When K3HoSi2O7 [P63/mcm, hexagonal] is calculated with HSE06 (remark: 4f levels left out), the calculated E_gap is 5.3 eV.
We ran r2SCAN on CaCu5 [P6/mmm] and found that its calculated E_gap is 0.0 eV.
We ran HSE06 on RbTaB2O6 [Pmn21, orthorhombic] and found that its calculated E_gap is 5.2 eV.
When Sn6P2TeSe3 [C2/m] is calculated with HSE06, the calculated E_gap is 0.0 eV.
When Gd3CoAlS7 [P63] is calculated with HSE06, the calculated E_gap is 2.3 eV.
We ran HSE06 on Tutton salt Tl2Mg(SO4)2·6H2O and found that its calculated E_gap is 6.1 eV.
We ran HSE06 on Sr4PCl5 [Immm, orthorhombic] and found that its calculated E_gap is 2.7 eV.
When CaZnPb [P63/mmc, hexagonal] is calculated with HSE06, the calculated E_gap is 0.0 eV.
We ran HSE06 on Ba3ScIr2O9 [P-3m1, trigonal] and found that its calculated E_gap is 0.4 eV.
When La2CuInSe5 [Cmc21, orthorhombic] is calculated with r2SCAN, the calculated E_gap is 0.2 eV.
When Ni8Pt2Ge [C2/m, monoclinic] is calculated with HSE06, the calculated E_gap is 0.0 eV.
When LaMg9Pt2 [I41/amd, tetragonal] is calculated with r2SCAN, the calculated E_gap is 0.0 eV.
When VSe2 [P-6m2, hexagonal] is calculated with HSE06, the calculated E_gap is 0.6 eV.
We ran r2SCAN on CmIr2 [Fd-3m, cubic] and found that its calculated E_gap is 0.0 eV.
We ran HSE06 on Ra3Ti2S7 [I4/mmm] and found that its calculated E_gap is 0.6 eV.
We ran r2SCAN on CsNa2Li4B7O14 [P-1] and found that its calculated E_gap is 5.5 eV.
We ran HSE06 on Ag6NiF8 [R-3] and found that its calculated E_gap is 2.1 eV.
We ran HSE06 on MgB12H12 [Cc, monoclinic] and found that its calculated E_gap is 6.0 eV.
When KScCrBr6 [C2/c, monoclinic] is calculated with HSE06, the calculated E_gap is 2.9 eV.
We ran HSE06 on MnZrS3 [P21/m] and found that its calculated E_gap is 1.3 eV.
We ran HSE06 on β-ReO2 and found that its calculated E_gap is 1.1 eV.
We ran HSE06 on Cu2O [P21/m, monoclinic] and found that its calculated E_gap is 0.4 eV. Experiment gives Cu2O (Pn-3m) a band gap of 2.1 eV (direct).
When PdAg2Zn6 [P-62m, hexagonal] is calculated with r2SCAN, the calculated E_gap is 0.0 eV.
When Tl2Pu2Cl7 [Cmmm] is calculated with r2SCAN+rVV10, the calculated E_gap is 0.0 eV.
When KMgH2F [P4/mmm, tetragonal] is calculated with HSE06, the calculated E_gap is 4.3 eV.
We ran HSE06 on CaAtBr [C2/m] and found that its calculated E_gap is 4.4 eV.
When La5Gd3O12 [P1] is calculated with HSE06, the calculated E_gap is 5.1 eV.
When B8P4Br6 [P-1, triclinic] is calculated with HSE06, the calculated E_gap is 4.2 eV.
When Tl2PbNpF8 [I-4m2, tetragonal] is calculated with r2SCAN, the calculated E_gap is 1.6 eV.
When YSF [C2/m, monoclinic] is calculated with HSE06, the calculated E_gap is 3.9 eV.
When CaPdAu2 [R-3m, rhombohedral] is calculated with HSE06, the calculated E_gap is 0.0 eV.
When FeSeO4 [Pmn21, orthorhombic] is calculated with r2SCAN+U, the calculated E_gap is 2.1 eV.